[GGA-PBEsol] tetragonal YCoAl5 in P4/mmm, tetragonal: bulk modulus = 99 GPa
[GGA-PBEsol] monoclinic LiMgLa2Au4Zn4 in C2/m, monoclinic: bulk modulus = 67 GPa
[GGA-PBEsol] orthorhombic Mn5Fe in Cmmm, orthorhombic (remark: doubtful): bulk modulus = 200 GPa
[GGA-PBEsol] orthorhombic Zn2CdO3 in Cmc21, orthorhombic: bulk modulus = 131 GPa
[GGA-PBEsol] Sc4RhPd3 in P4/mmm: bulk modulus = 130 GPa
[PET-OMAD-S (machine-learned potential)] orthorhombic Nb14PtSn in Cmmm, orthorhombic: bulk modulus = 160 GPa
[GGA-PBEsol] trigonal Na2CdSTe in P3m1, trigonal: bulk modulus = 28 GPa
[MACE-MPA-0 (machine-learned potential)] Sr4Zn2SbP3 in Cm: bulk modulus = 43 GPa
[GGA-PBEsol] tetragonal Fe2PtNi in I4/mmm, tetragonal: bulk modulus = 223 GPa
[PET-OMAD-S (machine-learned potential)] rhombohedral Rb2K2BeAs2 in R-3m, rhombohedral: bulk modulus = 15 GPa
[r²SCAN] orthorhombic ordered In0.5Ga0.5As in Cmmm, orthorhombic: bulk modulus = 59 GPa
[PET-OMat-S (machine-learned potential)] Ir4AgRh2 in Amm2: bulk modulus = 245 GPa
[GGA-PBEsol] orthorhombic Sr2IrPtSn4 in Amm2, orthorhombic: bulk modulus = 66 GPa
[GGA-PBEsol] monoclinic strontium pyroniobate in C2/m, monoclinic: bulk modulus = 83 GPa
[r²SCAN] monoclinic FeCoNi3 in Cm, monoclinic: bulk modulus = 209 GPa
[r²SCAN] trigonal MnNi3Zn2 in P-3m1, trigonal: bulk modulus = 163 GPa
[SevenNet-0 (machine-learned potential)] monoclinic VCo5 in C2/m, monoclinic: bulk modulus = 184 GPa
[MACE-MPA-0 (machine-learned potential)] ScHfTi6 in Amm2: bulk modulus = 111 GPa
[PET-OMat-S (machine-learned potential)] Fe4CoAl in P4/mmm: bulk modulus = 135 GPa
[MACE-MPA-0 (machine-learned potential)] rhombohedral Bi2AsSe in R-3m, rhombohedral (remark: doubtful: it relaxed to a cell whose proportions differ from the given one's by over 8%): bulk modulus = 58 GPa
[MACE-MPA-0 (machine-learned potential)] HfSc5Ru4Ni2 in I4/mmm: bulk modulus = 140 GPa
[PET-OMat-S (machine-learned potential)] tetragonal BaCuPS4 in I-4, tetragonal: bulk modulus = 32 GPa
[PET-OMat-S (machine-learned potential)] tetragonal NbRh2Al3 in P4/mmm, tetragonal: bulk modulus = 167 GPa
[rigid-ion Morse (force field)] orthorhombic lithium zinc orthogermanate in Pmn21, orthorhombic: bulk modulus = 113 GPa
[PET-OMAD-S (machine-learned potential)] tetragonal YHf4Ru5 in P4/mmm, tetragonal: bulk modulus = 174 GPa
[PET-MAD-S 1.6 (machine-learned potential)] cubic TiPdZn2 in F-43m, cubic: bulk modulus = 133 GPa
[MACE-MPA-0 (machine-learned potential)] monoclinic ZnCdHgO3 in C2/m, monoclinic: bulk modulus = 104 GPa
[r²SCAN] CuFeCoGe2 in Pmma (remark: doubtful: the cells may be in different spin or electronic states, so their differences needn't come from the stated change): bulk modulus = 187 GPa
[PET-OMat-S (machine-learned potential)] monoclinic ordered Mg0.5Hg4.5BeS3Te3 in Cm, monoclinic: bulk modulus = 42 GPa
[GGA-PBEsol] trigonal Na2TeF6 in P312, trigonal: bulk modulus = 27 GPa
[GGA-PBEsol] tetragonal TaWNb2Si4P4 in I4mm, tetragonal: bulk modulus = 193 GPa
[PET-OMAD-S (machine-learned potential)] monoclinic Sc2Nb3C4 in C2/m, monoclinic: bulk modulus = 182 GPa